{"compound": "C₁₁H₉NO₂Se", "space_group": "P-1", "method": "r²SCAN+rVV10", "average electron effective mass [m_0]": 8.20}
{"compound": "CdCuCsF₆", "space_group": "Imma", "method": "DFT-r2SCAN", "average electron effective mass [m_0]": 2.80}
{"compound": "TlAgFe2Br8", "space_group": "C2/m", "method": "r²SCAN+U+rVV10", "average electron effective mass [m_0]": 20.00}
{"compound": "Sr₅Li₂Cl₁₂", "space_group": "C2/m", "method": "r²SCAN+rVV10", "average electron effective mass [m_0]": 0.48}
{"compound": "Al10Si2O19", "space_group": "Pm", "method": "DFT-r2SCAN", "average electron effective mass [m_0]": 0.74}
{"compound": "SnAgAsS₄", "space_group": "Imma", "method": "DFT-r2SCAN", "average electron effective mass [m_0]": 0.35}
{"compound": "In₇Se₁₀", "space_group": "R32", "method": "r²SCAN+rVV10", "average electron effective mass [m_0]": 0.22}
{"compound": "CdHgRb₂F₆", "space_group": "Fm-3m", "method": "DFT-r2SCAN", "average electron effective mass [m_0]": 0.45}